First-principles data

TiSiO4 (space group Cmmm) by rigid-ion Morse (force field) => volume 9 Å³ per atom
ordered Hg<sub>0.25</sub>Mg<sub>0.75</sub>Se (space group P-43m) by MACE-MPA-0 (machine-learned potential) => volume 28 Å³ per atom
Cd<sub>3</sub>ZnRhSc (space group R3m) by GGA-PBEsol => volume 18 Å³ per atom
SrPdAl3 (space group Fmm2) by GGA-PBEsol => volume 21 Å³ per atom
AlCuV (space group I4mm) by GGA-PBEsol => volume 13 Å³ per atom
GaIr<sub>2</sub>Mg (space group P4/mmm), biaxially strained by +0.75% in the (100) plane by GGA-PBEsol => volume 14 Å³ per atom
ordered Hf<sub>0.5</sub>Zr<sub>0.5</sub>STe (space group P-3m1) by LDA => volume 24 Å³ per atom
ZnCu<sub>2</sub>Sc<sub>3</sub> (space group P4/mmm) by HSE => volume 18 Å³ per atom